First-principles data

With PBEsol on HSE06 geometries, we obtain for Cl on C's site next to Ga on Si's site in 4H-SiC (space group P63mc) (4H polytype, charge +1, spin 1/2, on the hexagonal site of C and the hexagonal site of Si, about Cs symmetry, nucleus: Si with 3 C at 1.83 Å, 1 Cl at 2.47 Å and 3 Si at 2.62 to 2.63 Å, with the most spin) a net spin on the atom (in its Voronoi cell) of 0.248 electrons. Calculations on the aluminum–tantalum complex (Al_Hf–Ta_Hf) in ferroelectric orthorhombic HfO2 (charge -1, spin 1/2, about C1 symmetry, nucleus: Ta with 7 O at 1.97 to 2.33 Å, part of the defect and with the most spin) with r2SCAN on HSE06 geometries (remark: the electron may be partly the host's own) yield a net spin on the atom (in its Voronoi cell) of 0.683 electrons.